Computed values

With r2SCAN+rVV10, we obtain for monoclinic ScMnF5 in C2/c, monoclinic a largest on-site spin moment of 4.333 Bohr magnetons.
Calculations on Cl_S (site 1 of 3) in hexagonal La3NiInS7 in P6_3, hexagonal (1 in every 14 substituted) with r2SCAN+rVV10 (remark: not the ground state; doubtful: the run may have ended in a false, metastable or unconverged electronic or spin state) yield a largest on-site spin moment of 1.194 Bohr magnetons.
Calculations on cubic CmO2 in Fm-3m, cubic with LDA+U yield a largest on-site spin moment of 6.340 Bohr magnetons.
Calculations on monoclinic MgMnF4 in C2/c, monoclinic with r2SCAN meta-GGA yield a largest on-site spin moment of 4.443 Bohr magnetons.
Calculations on the (001) surface of MnO2 in Fd-3m (6.0 Å film) with r2SCAN+rVV10 (remark: not the ground state) yield a largest on-site spin moment of 2.675 Bohr magnetons.
With r2SCAN meta-GGA, we obtain for orthorhombic SrCuCo2F8 (010) in Cmmm, orthorhombic (slab thickness = 10.8 Å) a largest on-site spin moment of 2.755 Bohr magnetons.
Calculations on neutral Ag_Se in tetragonal Ba2Ag2SeTeF2 in P4mm, tetragonal (supercell of 32 atoms) with EV93 yield a largest on-site spin moment of 0.052 Bohr magnetons.
With HISS, we obtain for monoclinic NaRuBi2O6 (001) in P2_1/c, monoclinic (slab thickness = 16.0 Å) (remark: not the ground state) a largest on-site spin moment of 1.911 Bohr magnetons.
With TASK, we obtain for monoclinic Ba2UCu2Se5 in C2/m, monoclinic a largest on-site spin moment of 2.262 Bohr magnetons.
With DFT (PBEsol), we obtain for YTiSi2O7 in C2 a largest on-site spin moment of 0.731 Bohr magnetons.
With DFT-LDA, we obtain for rhombohedral Na2CdMnCl6 in R3, rhombohedral a largest on-site spin moment of 4.280 Bohr magnetons.
With SCAN+rVV10, we obtain for neutral v_Ga in a sheet of GaBNP (supercell of 32 atoms) a largest on-site spin moment of 0.469 Bohr magnetons.
With HSE06 hybrid DFT, we obtain for P_O in tetragonal BaLu2O4 in I4_1/amd, tetragonal (1 in every 16 substituted) (remark: doubtful: two programs disagree under PBEsol) a largest on-site spin moment of 0.592 Bohr magnetons.
Calculations on P substituting for O (3-fold site) in orthorhombic CuGeO3 in Pmma (1 in 24) with optB88-vdW (remark: not the ground state) yield a largest on-site spin moment of 0.533 Bohr magnetons.
With BEEF-vdW, we obtain for trigonal FrMnO6At in P312, trigonal (remark: not the ground state) a largest on-site spin moment of 2.570 Bohr magnetons.
Calculations on M'-dysprosium orthotantalate with r2SCAN meta-GGA (remark: not the ground state) yield a largest on-site spin moment of 4.919 Bohr magnetons.